Computed values

K$_2$SnF$_6$ (potassium hexafluorostannate) (space group P$\bar{3}$1m, #162); r2SCAN; ε(0) 5
MgZnSe2 (space group P-4m2), +0.75% biaxial strain in the (001) plane; DD-RSH-CAM; calculated bandgap energy 3.4 eV
RbCrTeS (space group Cm, #8); SCAN; maximum local spin moment 3.175 μ_B
Sr$_4$HfPbO$_8$ (space group P2/m, #10); MGGAC; calculated bandgap energy 2.9 eV
MgHg$_3$SeTe$_2$S (space group Pm, #6), on the lattice of MgCd3SeTe2S; PBEsol; lowest ω$_{opt}$(Γ) (< 0 if imaginary) 14.49 cm⁻¹
Cs$_2$SrZnBr$_6$ (space group Fm$\bar{3}$m, #225); r2SCAN+rVV10; ΔE$_f$ -2.0 eV per atom
NaAu$_2$Cl$_3$ (space group I4/mmm, #139); r2SCAN (remark: doubtful); atomic volume 25 Å^3/atom
Y$_2$AuCu (space group P4/mmm, #123); r2SCAN; ρ$_{0λ}$ within the basal plane 13.38 10⁻¹⁶ Ω m²; ρλ figure of merit for c-axis transport 11.38 10⁻¹⁶ Ω m²